Compound	Symmetry	Functional	Result
Rb2K2HgAs2	R-3m	HSE	calculated lowest direct bandgap 1.39 eV; calculated E_g (with SOC) 1.29 eV; calculated smallest direct gap including spin–orbit coupling (SOC) 1.30 eV
tetragonal Tl₃CoCl₅	I4/mcm, no. 140	r²SCAN+U+rVV10	conduction-band effective mass parallel to the ab plane 4.6 m_0; electron effective mass along [001] 5.9 m_0
monoclinic C₁₀H₈O₆Pb	C2/c, no. 15	r²SCAN+rVV10	11 component of the elastic stiffness tensor in Voigt notation 44.2 GPa; 12 component of the elastic stiffness tensor in Voigt notation 12.6 GPa; 13 component of the elastic stiffness tensor in Voigt notation 22.3 GPa; 22 component of the elastic stiffness tensor in Voigt notation 35.1 GPa; 23 component of the elastic stiffness tensor in Voigt notation 16.9 GPa; 33 component of the elastic stiffness tensor in Voigt notation 70.7 GPa
Ca11AlP9	Iba2	r²SCAN	m_e* along b 0.93 m_0; electron effective mass along [001] 1.7 m_0; m_e*[100] 20 m_0
orthorhombic Rb₂ZnSe₂	Ibam, no. 72	HSE	calculated VBM–CBM gap 3.17 eV
monoclinic Li₃Fe₄CrO₈	C2/m, no. 12	r²SCAN+U	magnetic moment per atom 0.44 μB/atom
hexagonal Hf₆RuBi₂	P6̄2m, no. 189	r²SCAN	nearest-neighbour bond length d(Hf–Ru) 2.65 Å; nearest-neighbour bond length d(Hf–Bi) 3.04 Å
Ba2Pt4CuZn3	P-4m2	r²SCAN	average Bader volume per Ba atom 23.6 Å3; average Bader volume per Pt atom 24.8 Å3; average Bader volume per Cu atom 14.6 Å3; average Bader volume per Zn atom 13.8 Å3